Simulation summary

DFT (r2SCAN) gives a Si dangling bond (backed by three O) near the interface of SiO2 on Si(001) (model 3) (3.6 Å into the amorphous SiO2 from interface 2, total charge 0, reaction: Si-H + NH3 → Si-NH2 + H2) (remark: one path at one site in one model; the products have a lower arrangement; not checked against measurements) a final-state energy relative to the isolated neutral passivated site and gas-phase NH3 of -0.29 eV.